Simulation summary

Sc3Au4Ga4 (Immm) / DFT-r2SCAN / nearest neighbours (Ga–Ga): 2.48 Å / nearest neighbours (Au–Ga): 2.53 Å / nearest neighbours (Sc–Au): 2.94 Å
Gd3Ag3GeSi2 (P-62m) / DFT-r2SCAN / nearest neighbours (Ag–Si): 2.69 Å / nearest neighbours (Ag–Ge): 2.80 Å / nearest neighbours (Gd–Ge): 2.96 Å
Ca2LuNbO6 (P21/c) / DFT-r2SCAN / nearest neighbours (Nb–O): 1.99 Å / nearest neighbours (Lu–O): 2.19 Å / nearest neighbours (Ca–O): 2.32 Å
monoclinic CuAg2Au6 (C2/m, monoclinic) / DFT-r2SCAN / nearest neighbours (Cu–Au): 2.80 Å / nearest neighbours (Ag–Ag): 2.87 Å
monoclinic Pb2ScUS6 (P21/c, monoclinic) / DFT-r2SCAN / nearest neighbours (Sc–S): 2.58 Å / nearest neighbours (U–S): 2.61 Å / nearest neighbours (Pb–S): 2.88 Å
monoclinic Y2Sc3Ni2 (C2/m, monoclinic) / DFT-r2SCAN / nearest neighbours (Sc–Ni): 2.51 Å / nearest neighbours (Y–Ni): 2.79 Å
orthorhombic Sr3Fe2N4 (Pnna, orthorhombic) / DFT-r2SCAN / nearest neighbours (Fe–N): 1.91 Å / nearest neighbours (Sr–N): 2.48 Å
monoclinic SrNiAu11 (C2/m, monoclinic) / DFT-r2SCAN / nearest neighbours (Ni–Au): 2.67 Å / nearest neighbours (Au–Au): 2.74 Å / nearest neighbours (Sr–Au): 3.24 Å
RbTlPuCl6 (Cc) / r²SCAN+U / nearest neighbours (Pu–Cl): 2.60 Å / nearest neighbours (Tl–Cl): 3.28 Å / nearest neighbours (Rb–Cl): 3.33 Å
triclinic C9H11FN6O2 (P-1, triclinic) / r²SCAN+rVV10 / nearest neighbours (H–N): 1.02 Å / nearest neighbours (C–H): 1.08 Å / nearest neighbours (C–O): 1.25 Å / nearest neighbours (C–N): 1.32 Å / nearest neighbours (C–C): 1.35 Å / nearest neighbours (C–F): 1.35 Å
monoclinic K4ScNp3O12 (C2/m, monoclinic) / r²SCAN+U / nearest neighbours (Np–O): 2.01 Å / nearest neighbours (Sc–O): 2.16 Å / nearest neighbours (K–O): 2.95 Å
monoclinic CsAcMnS4 (P21/m, monoclinic) / r²SCAN+rVV10 / nearest neighbours (Mn–S): 2.17 Å / nearest neighbours (Ac–S): 2.94 Å / nearest neighbours (Cs–S): 3.47 Å
orthorhombic Sr2ZnAsP (Cmc21, orthorhombic) / r²SCAN+rVV10 / nearest neighbours (Zn–As): 2.54 Å / nearest neighbours (Zn–P): 2.56 Å / nearest neighbours (Sr–As): 3.00 Å
TlPbNpBr6 (Cc) / r²SCAN+rVV10 / nearest neighbours (Np–Br): 2.89 Å / nearest neighbours (Pb–Br): 2.98 Å / nearest neighbours (Tl–Br): 3.24 Å
tetragonal Ni2ZnAl2 (P4/mbm, tetragonal) / DFT-r2SCAN / nearest neighbours (Ni–Al): 2.40 Å / nearest neighbours (Ni–Zn): 2.56 Å
rhombohedral Nb2Zn3Ga (R-3m, rhombohedral) / DFT-r2SCAN / nearest neighbours (Zn–Zn): 2.49 Å / nearest neighbours (Zn–Ga): 2.52 Å / nearest neighbours (Nb–Ga): 2.92 Å
rhombohedral CuMnIn4S8 (R3m, rhombohedral) / DFT-r2SCAN / nearest neighbours (Cu–S): 2.34 Å / nearest neighbours (In–S): 2.47 Å / nearest neighbours (Mn–S): 2.50 Å
rhombohedral Ba2Pd2Cu15 (R-3m, rhombohedral) / DFT-r2SCAN / nearest neighbours (Cu–Cu): 2.47 Å / nearest neighbours (Pd–Pd): 2.61 Å / nearest neighbours (Ba–Pd): 3.03 Å
Cu3AuAl2 (I41/amd) / DFT-r2SCAN / nearest neighbours (Cu–Cu): 2.52 Å / nearest neighbours (Cu–Al): 2.64 Å / nearest neighbours (Cu–Au): 2.64 Å
Ca3Au4Si2 (C2/m) / DFT-r2SCAN / nearest neighbours (Au–Si): 2.42 Å / nearest neighbours (Ca–Si): 3.11 Å / nearest neighbours (Ca–Au): 3.12 Å
orthorhombic Na3SrEu2BiSb2 (Amm2, orthorhombic) / r²SCAN+rVV10 / nearest neighbours (Na–Bi): 3.11 Å / nearest neighbours (Na–Sb): 3.13 Å / nearest neighbours (Eu–Sb): 3.42 Å / nearest neighbours (Sr–Sb): 3.46 Å
monoclinic Y3TeBr7 (Cm, monoclinic) / r²SCAN+rVV10 / nearest neighbours (Y–Br): 2.79 Å / nearest neighbours (Y–Te): 2.96 Å
triclinic C22H28Br2N4O2PtS2 (P-1, triclinic) / r²SCAN+rVV10 / nearest neighbours (N–H): 1.02 Å / nearest neighbours (H–C): 1.08 Å / nearest neighbours (C–O): 1.23 Å / nearest neighbours (N–C): 1.32 Å / nearest neighbours (C–C): 1.39 Å / nearest neighbours (C–S): 1.70 Å
triclinic RbFe2AuCl8 (P-1, triclinic) / r²SCAN+U+rVV10 / nearest neighbours (Fe–Cl): 2.18 Å / nearest neighbours (Au–Cl): 2.31 Å / nearest neighbours (Rb–Cl): 3.30 Å